DFT results

According to r²SCAN, Bi<sub>6</sub>ZrO<sub>8</sub>(PO<sub>4</sub>)<sub>2</sub> [No. 5] has a formation energy from the elements of -1.99 eV atom⁻¹.
According to r²SCAN+rVV10, KSn<sub>5</sub>Br<sub>11</sub> [No. 12] has a Bader volume averaged over K sites of 25.6 Å³, a Bader volume averaged over Sn sites of 25.1 Å³ and a Bader volume averaged over Br sites of 36.9 Å³.
According to r²SCAN, Y<sub>2</sub>CSb [No. 166] has a principal EFG component V<sub>zz</sub> at the Y site of 1.02 ×10²¹ V/m², an EFG asymmetry parameter η at the Y site of 0.00, a principal EFG component V<sub>zz</sub> at the C site of 0.23 ×10²¹ V/m², an EFG asymmetry parameter η at the C site of 0.00, a principal EFG component V<sub>zz</sub> at the Sb site of -33.0 ×10²¹ V/m² and an EFG asymmetry parameter η at the Sb site of 0.00.
At the r²SCAN level, Heusler TiMnCo<sub>2</sub> shows a 450 nm reflectance of 58 %, a 550 nm reflectance of 54 %, a 633 nm reflectance of 55 % and a 650 nm reflectance of 55 %.